Simulation summary

We ran BLYP on a neutral Na vacancy in NaLuRuH6 in F-43m (36-atom cell) and found that its total spin magnetic moment of the cell is 0.999 Bohr magnetons and its largest local magnetic moment (spin contribution) is 0.229 Bohr magnetons. We ran LDA+U on As substituting for Se (next to 1 Cr, 3 Na and 2 Sc) in Na2ScCrSe4 in P2/m (1 in 16) (remark: doubtful: the moment doesn't fit the electron count, so bands are partly filled on this k-mesh) and found that its total spin magnetic moment of the cell is 11.27 Bohr magnetons and its largest local magnetic moment (spin contribution) is 3.237 Bohr magnetons. When Ti at the vanadium position (5-fold site) in barium pyrovanadate in P-1 (on 1 of 8 sublattice sites) is calculated with BLYP, the total spin magnetic moment of the cell is 1 Bohr magnetons and the largest local magnetic moment (spin contribution) is 0.639 Bohr magnetons. When B at the Si position (6-fold site) in BaSi4O9 in P-6c2 (on 1 of 8 sublattice sites) is calculated with PBEsol, the total spin magnetic moment of the cell is 0.998 Bohr magnetons and the largest local magnetic moment (spin contribution) is 0.448 Bohr magnetons. We ran mTASK on Sb at the Te position in cesium tellurite in P3 (on 1 of 6 sublattice sites) and found that its total spin magnetic moment of the cell is 0.999 Bohr magnetons and its largest local magnetic moment (spin contribution) is 0.210 Bohr magnetons. We ran PBEsol+D3(BJ) on a neutral Al vacancy in Al2O3 in Cm (30-atom cell) and found that its total spin magnetic moment of the cell is 3 Bohr magnetons and its largest local magnetic moment (spin contribution) is 0.788 Bohr magnetons. We ran GAM on Au at the Mg position in Zn3MgSi2O8 in Imm2 (on 1 of 4 sublattice sites) and found that its total spin magnetic moment of the cell is 1 Bohr magnetons and its largest local magnetic moment (spin contribution) is 0.332 Bohr magnetons. When Cd at the Mn position in MnCuTe2 in P-4m2 (Cd doping level: 25%) is calculated with MS-B86bl (remark: doubtful: the smearing may have much effect on the result), the total spin magnetic moment of the cell is 11.23 Bohr magnetons. We ran PBEsol on a neutral vacant Cl site in RbCsHOCl in Cm (30-atom simulation cell) and found that its total spin magnetic moment of the cell is 0.992 Bohr magnetons and its largest local magnetic moment (spin contribution) is 0.013 Bohr magnetons. We ran MS1 on a neutral Na vacancy in Rb2NaAsF6 in Fm-3m (40-atom cell) and found that its total spin magnetic moment of the cell is 1 Bohr magnetons and its largest local magnetic moment (spin contribution) is 0.076 Bohr magnetons. When Cu at the Mg position in ZnHgMg2Se4 in I-42m (on 1 of 8 sublattice sites) is calculated with PBEsol (remark: doubtful), the total spin magnetic moment of the cell is 0.396 Bohr magnetons and the largest local magnetic moment (spin contribution) is 0.114 Bohr magnetons. We ran PBEsol on Bi substituting for Mg in Mg2SiO4 in Fd-3m (6.25% Bi) and found that its total spin magnetic moment of the cell is 1 Bohr magnetons and its largest local magnetic moment (spin contribution) is 0.157 Bohr magnetons. When a neutral Ge interstitial in Ge7Si in Pm (64-atom simulation cell) is calculated with PBEsol (remark: doubtful), the total spin magnetic moment of the cell is 0.105 Bohr magnetons and the largest local magnetic moment (spin contribution) is 0.018 Bohr magnetons. We ran PBEsol on Cd at the Ga position (5-fold site) in Ga6Pu in P4/nbm (on 1 of 24 sublattice sites) (remark: not the ground state; doubtful) and found that its total spin magnetic moment of the cell is 21.87 Bohr magnetons. We ran r2SCAN+D3(BJ)-ATM on Pt at the Ag position in Bi2Ag3Rb2Cs in R-3m (on 1 of 12 sublattice sites) and found that its total spin magnetic moment of the cell is 1 Bohr magnetons and its largest local magnetic moment (spin contribution) is 0.263 Bohr magnetons. When a neutral vacant Fr site in NiFrBr3 in P63/mmc (30-atom simulation cell) is calculated with PBEsol, the total spin magnetic moment of the cell is 11 Bohr magnetons and the largest local magnetic moment (spin contribution) is 1.248 Bohr magnetons. When N at the O position (site 3 of 9) in Sc2YLa3O9 in Cm (on 1 of 27 sublattice sites) is calculated with r2SCAN, the total spin magnetic moment of the cell is 1 Bohr magnetons and the largest local magnetic moment (spin contribution) is 0.704 Bohr magnetons. When Zn at the Fe position in Fe-langasite Fe3Sr3Si2SbO14 (on 1 of 6 sublattice sites) is calculated with vdW-DF2 (remark: not the ground state), the total spin magnetic moment of the cell is 24 Bohr magnetons and the largest local magnetic moment (spin contribution) is 3.977 Bohr magnetons. When In substituting for Zr in ZrNbNO3 in P21 (1 in 4) is calculated with r2SCAN, the total spin magnetic moment of the cell is 1 Bohr magnetons and the largest local magnetic moment (spin contribution) is 0.652 Bohr magnetons. We ran r2SCAN on Ca at the Cr position in L12 Pt3Cr in Pm-3m (on 1 of 8 sublattice sites) (remark: doubtful) and found that its total spin magnetic moment of the cell is 20.96 Bohr magnetons. We ran AM05 on a neutral vacant I site in KRbBrI in P4/mmm (32-atom simulation cell) and found that its total spin magnetic moment of the cell is 1 Bohr magnetons and its largest local magnetic moment (spin contribution) is 0.131 Bohr magnetons. We ran BEEF-vdW on a neutral Sr vacancy (5-fold site) in Sr5Sn3 in Fmmm (32-atom cell) (remark: doubtful) and found that its total spin magnetic moment of the cell is 1.975 Bohr magnetons. When Au at the Be position in wurtzite-derived beryllium silicon nitride (on 1 of 8 sublattice sites) is calculated with PBEsol+SOC, the total spin magnetic moment of the cell is 0.968 Bohr magnetons, the largest local magnetic moment (spin contribution) is 0.342 Bohr magnetons and the largest orbital moment magnitude on any atom is 0.024 Bohr magnetons. When Au at the Mo position (6-fold site) in beta′-molybdenum(VI) oxide (on 1 of 8 sublattice sites) is calculated with r2SCAN, the total spin magnetic moment of the cell is 1 Bohr magnetons and the largest local magnetic moment (spin contribution) is 0.807 Bohr magnetons. When a neutral vacant In site (site 2 of 5) in Al3In5As8 in Pm (32-atom simulation cell) is calculated with MS-B86bl (remark: doubtful), the total spin magnetic moment of the cell is 0.901 Bohr magnetons. When a neutral Sc antisite on the Mn site in thiospinel MnSc2S4 (28-atom simulation cell) is calculated with PBEsol (remark: not the ground state; doubtful: the moment doesn't fit the electron count, so bands are partly filled on this k-mesh), the total spin magnetic moment of the cell is 14.54 Bohr magnetons and the largest local magnetic moment (spin contribution) is 4.030 Bohr magnetons. When Au at the Zr position in zirconium dioxide in P42/nmc (on 1 of 16 sublattice sites) is calculated with TM, the total spin magnetic moment of the cell is 0.999 Bohr magnetons and the largest local magnetic moment (spin contribution) is 0.363 Bohr magnetons. When I substituting for Se (site 4 of 4) in MgZnSSe in Pm (1 in 8) is calculated with PBEsol (remark: doubtful: the moment doesn't fit the electron count, so bands are partly filled on this k-mesh), the total spin magnetic moment of the cell is 0.741 Bohr magnetons and the largest local magnetic moment (spin contribution) is 0.098 Bohr magnetons. We ran PBEsol on P substituting for O (3-fold site) in RbH3O2 in Cc (1 in 12) and found that its total spin magnetic moment of the cell is 1 Bohr magnetons and its largest local magnetic moment (spin contribution) is 0.295 Bohr magnetons. When Ca at the Hf position in cotunnite hafnia in Pnma (on 1 of 16 sublattice sites) is calculated with HSE06, the total spin magnetic moment of the cell is 2 Bohr magnetons. We ran r2SCAN on a neutral La vacancy in Ba2La2ZnW2O12 in R-3 (38-atom cell) and found that its total spin magnetic moment of the cell is 3 Bohr magnetons and its largest local magnetic moment (spin contribution) is 0.758 Bohr magnetons. We ran SCAN+rVV10 on P substituting for S (site 2 of 3) in Ge2S3Se in Cm (16.7% P) and found that its total spin magnetic moment of the cell is 1 Bohr magnetons and its largest local magnetic moment (spin contribution) is 0.329 Bohr magnetons.